Computed values

DD-PBE0 on HSE06 geometries predicts that Hf on La's site next to Y on La's site in hexagonal La2O3 [P-3m1] (charge 0, spin 1/2, about C1 symmetry, nucleus: Hf with 6 O at 2.10 to 2.16 Å, part of the defect, 3.78 Å from the atom with the most spin) has a spin density integrated over the atom's Voronoi cell of 0.003 electrons.
r²SCAN gives a recoiling Al atom in AlF3 (α-AlF3 structure, bonded to 6 F, 176-atom cell at 0 K, kicked along [0.3 0.7 -1 0.59], 9° from pointing at a bonded neighbour, on a line that passes 0.3 Å from the F atom 1.8 Å ahead, one trajectory after a recoil of 67.5 eV) (remark: not checked against measurements) a maximum potential energy along the trajectory relative to the perfect crystal of 46.66 eV.
B3LYP-D4/C-PCM predicts that the first intermediate in the aqueous cleavage of the Si-Si bond of SiH(OH)-SiH2 in the ring SiH(OH)(SiH2)5 (a cluster model of amorphous silicon) by F⁻ (3 further explicit waters, etchant at 1 mol/L, associative path; at this point: adduct) has a distance between the central Si and the leaving Si of 2.361 angstrom, a Si–F bond distance (new bond) of 1.922 angstrom and an angle subtended at the central atom by the added group and the leaving group of 87 degrees.
r2SCAN+rVV10 on r2SCAN geometries predicts that cleavage through a sheet of In on Ir sites in the (111) plane of Ir [Fm-3m] (3.91 In per nm² or 1 per 4 primitive cells of the plane, neutral cell, cut between atomic planes 2.22 Å apart) (remark: the same calculation in r2SCAN missed its lab check) has a change in relaxed work of separation per In atom (bulk-to-surface segregation energy, negative if embrittling) of -1.61 eV and a relative change in relaxed cleavage energy compared with the pristine crystal of -17.1 %.
RPBE predicts that migration of the Nb_Ag–V_Ag pair in Ag [Fm-3m] (path: the lowest for long-range travel) (remark: a rival form or path lies close; the same calculation in PBEsol missed its lab check) has an activation volume for migration (positive when the barrier increases with pressure) of 1.7 Å³, a rate of change of the diffusion barrier with equibiaxial tensile strain in the (111) plane, lowest value over orientations of -23 meV/%, a biaxial strain sensitivity of the activation energy for migration, (111) plane, tension positive, signed maximum over orientations of 5 meV/%, a (∂E_m/∂ε)_min over orientations, uniaxial stress along [100], tension positive of -55 meV/% and a largest (most positive) strain coefficient of the migration energy among orientations, under uniaxial tension along [100] of 26 meV/%.
optB86b-vdW predicts that a van der Waals bilayer of WSSe in AbA BcB registry with the S sides of its two S-W-Se layers facing each other (under a vertical pressure of 2 GPa, sites lettered from the bottom, anions in capitals) (remark: not checked against measurements; sensitive to the choice of valence shells) has a vertical separation between the closest atomic planes of neighboring layers of 2.826 angstrom.
r2SCAN+rVV10 predicts that the reaction Fe* + 3 F* + HCl(g) → Fe vacancy + FeF2Cl(g) + HF(g) at a top Fe atom (originally bonded to 5 F) on five-coordinate site of FeF3(01-12) (1.33 nm² cell) (remark: this method missed its lab check on which materials etch) has a net reaction energy per atom removed of 4.60 eV.
HSE06-D3//r2SCAN+rVV10 predicts that MoCl5 adsorbed on bare In0.5Ga0.5As(110) (coverage 0.69 per nm², intact) (remark: the same calculation in r2SCAN+rVV10 missed its lab check; partly dissociated, with a bond stretched by over 18%; the alloy is an ordered stand-in) has a ΔE_ads (negative means binding) of -2.85 eV.
HSE06 predicts that substitutional vanadium on the tin site in rutile SnO2 (net spin 0 μB at charge +1 and 1 μB at charge 0) (remark: such barriers missed their lab check, and real ones can be far lower) has a classical e⁻ capture barrier (CCD curve crossing, q_initial = +1) of 0.07 eV, a Marcus activation energy for electron capture by the defect in charge state +1 of 0.14 eV, a classical barrier to hole trapping by the defect in charge state 0, from configuration-coordinate curves of 0.03 eV and a Marcus-theory energy barrier to hole capture, initial charge 0 of 0.00 eV.
rev-vdW-DF2 gives an ordered monolayer of the phosphonic acid C12H27O3P (R-PO(OH)2 → RPO3H* + H*, R = dodecyl, H* on a surface anion) on clean rutile GeO2 (110) surface (2.8 molecules per nm², 1 per cell) (remark: this kind of calculation missed its lab check; sensitive to the slab's thickness; such changes were mostly too negative) a change in work function after coating, taken as the vacuum-level step with band bending neglected of -2.38 eV.
r²SCAN predicts that substitutional carbon on the oxygen site in sapphire (Al2O3) (charge +4, atom: O with 1 C at 1.32 Å and 2 Al at 1.96 to 1.99 Å, 1.3 Å from the defect) (remark: metastable, as the same atoms form a lower defect) has a ground-state Bader charge of O of -1.42 e and a Δq_Bader(O) relative to the pristine bulk of 0.25 e.
r²SCAN gives vacancy-compensated Zn-doped Pca2₁ ZrO2, Zn on 3.12% of cation sites and vacancies on 1.56% of O sites ((111) film at 0% biaxial strain, one quasi-random Zr31ZnO63 cell, uniform polarization reversal with the polar and spacer layers swapping roles) (remark: the same calculation in r2SCAN+rVV10 missed its lab check; real films switch at far lower fields) an intrinsic coercive field from the maximum slope of the switching path, forward of 8.4 MV/cm and an ideal coercive field from the steepest point of the switching energy profile, backward of 6.0 MV/cm.
r2SCAN on HSE06 geometries predicts that Mn on Zr's site in monoclinic ZrO2 [P21/c] (charge -1, spin 2, about C1 symmetry, nucleus: Zr with 7 O at 2.06 to 2.31 Å, 3.3 Å from the atom with the most spin) has a spin density integrated over the atom's Voronoi cell of 0.007 electrons.
optB88-vdW//rev-vdW-DF2 gives the surface reaction SiHOC(CF3)(CHC(CF3)(O))(ads) → hfac(ads) + SiH(ads) on Rh(100) (hfac: hexafluoroacetylacetonate) (remark: not checked against measurements) a reaction energy relative to isolated adsorbed species, without coadsorbate interactions of -0.42 eV.
PBEsol predicts that Zn_4 adsorbed on TMS-functionalized α-cristobalite SiO2(101) (2.4 O-TMS and 2.4 OH groups per nm²) (lowest form found, unreacted with the surface) (remark: the same calculation in r2SCAN+rVV10 missed its lab check; an atom lies within the surface; includes the cost of raising sunken adatoms to the surface) has an average adatom–adatom binding energy per atom of the cluster, isolated-adatom reference (positive = attractive) of 0.35 eV.
r2SCAN ΔSCF predicts that an O atom (neighbours Ga at 1.83 Å (which has 4 O), Ga at 1.90 Å (3 O), In at 2.11 Å (5 O); 2.42 Å from the defect) at an O vacancy holding one H (charge +1; as H on metal; the missing O was bonded to 1 In and 2 Ga; nearest metals Ga at 1.7 Å, In at 2.2 Å, Ga at 2.4 Å, In at 3.2 Å and Ga at 3.6 Å) in amorphous In-Ga oxide (In:Ga = 1:2) (remark: not checked against measurements; a learned potential made the glass; without the cell's charged background, about 0.2 eV higher per unit of positive charge) has a core-electron binding energy shift ΔCEBE of O 1s from the O mean in the defect-free film of 0.83 eV.